Cu3RuO4 in C2/m, No. 12 by r2SCAN (remark: the magnetic order is undecided) -> maximum magnetic moment on an individual atom 1.04 μB, magnetic polarization J 0.00 T, magnitude of the spin polarization at the Fermi level 0.00 %, energy gain of the FM state over the most stable alternative spin configuration -52 meV per magnetic atom
InMoN2 in P63/mmc by r2SCAN -> average volume per atom 11.9 Å3/atom
Sc2O3 in I4/m, no spin by r2SCAN -> theoretical bandgap 4.52 eV [experiment: Sc2O3 (cubic, Ia-3): band gap 6.0 eV]
Li4Ca2MgSi2N6 in C2/m, No. 12 by HSE06 -> theoretical bandgap 4.59 eV
Y2ScZrO5N in P1, No. 1 by AFQMC on cohesion (with the RPA's size correction) -> auxiliary-field QMC cohesive energy E_coh 7.20 eV/atom, relative correlation contribution to the cohesive energy 31 %
WMo2O7 in P2_1, No. 4 by r2SCAN+rVV10 -> density ρ 7.13 g/cm3, formation energy with respect to competing phases 15 meV/atom, energy of cohesion 6.25 eV/atom, D(EF) 0.14 per eV per atom
Sn3Se5 in Pnma, No. 62 by r2SCAN+rVV10 -> magnetization M 0.00 μ_B/atom
CuSe2O5 in C2/c by r2SCAN+U+rVV10, by a search for non-collinear orders -> net magnetic moment (non-collinear calculation) 0.00 μB per formula unit
Y3MnO6 in R-3, No. 148 by r2SCAN+U -> average volume per atom 13.8 Å3/atom
YRh(BO3)2 in P2/c, No. 13 by r2SCAN -> average volume per atom 10.4 Å3/atom
La2Tc3O9 in P-3c1, No. 165, transition: Néel by HSE06 fit to orders, Monte Carlo -> Néel point from a fit to magnetic orders with the HSE06 hybrid functional 692 K
YZrIrO6 in Pca21 by HSE06 -> average volume per atom 12.3 Å3/atom
CsRb2AuPb2Sn2 in Pmmn, No. 59 by G0W0 with spin-orbit coupling -> theoretical bandgap 1.15 eV
Ba7Ir6O19 in C2/m, No. 12 by HSE06 -> theoretical Eg^dir 1.11 eV
CoPd2Au6Zn9 in P-31m, No. 162, double counting: fixed, bands: r2scan, kelvin: 600 by r2SCAN+DMFT at 600 K with a fixed double counting, paramagnetic -> DMFT-calculated electronic gap of the paramagnet 0.0 eV, DMFT mass renormalization 1.40, largest screened local moment along one axis from paramagnetic DMFT 0.60 μB, largest single-axis instantaneous local moment from dynamical mean-field theory 1.30 μB
La2ZnRhSe6 in P-1, No. 2, no spin by r2SCAN+rVV10 -> average volume per atom 22.7 Å3/atom
V4MnFe3 in P-4m2, No. 115, (2 0 1) surface plane by r2SCAN -> γ_surf 2.56 J m-2
Be4Ga2Ge3SiN10 in C2 by r2SCAN, under hydrostatic pressure -> bulk modulus under hydrostatic pressure 211 GPa
Fe2AlS4 in Fd-3m, No. 227 by r2SCAN -> average volume per atom 18.2 Å3/atom
LiGaS2 in I-42d, No. 122, (3 3 2) surface plane by r2SCAN -> γ_surf 0.49 J m-2
Ti2IrO6 in P2_1/c, No. 14 by r2SCAN+U -> formation energy from the elements -2.51 eV/atom
Zn2Co3IrS8 in R-3m, No. 166, (10-10) surface plane, no spin by r2SCAN (remark: perhaps lowered by a distortion) -> γ_surf 1.18 J m-2
KAlBi in P21/c by r2SCAN -> average volume per atom 35.1 Å3/atom
ZrV2O5 in Cc, No. 9 by r2SCAN+U -> density ρ 5.22 g/cm3, formation energy with respect to competing phases 28 meV/atom
Tl4O(CO3) in P2_1, No. 4 by r2SCAN -> average volume per atom 21.2 Å3/atom
Y2Cr3Sn5 in Pmma, No. 51 by r2SCAN -> formation energy from the elements -0.36 eV/atom
YAu3S3 in Pbcm, No. 57 by r2SCAN+rVV10 -> average volume per atom 23.8 Å3/atom
ZrTi3Mn6Co2 in P3m1, (0001) surface by r2SCAN -> γ_surf 2.34 J m-2
YScS3 in Pnma, No. 62 by HSE06 -> theoretical Eg^dir 2.95 eV, theoretical Eg^SOC 2.75 eV
NaAgFe2S4 in Pc, No. 7 by HSE06 -> magnetization M 0.00 μ_B/atom
Ag3InGeO5 in P2_1/m, No. 11 by r2SCAN -> formation energy from the elements -1.07 eV/atom
MgAlVO4 in Imma, No. 74, (0 0 1) surface plane by r2SCAN -> γ_surf 1.37 J m-2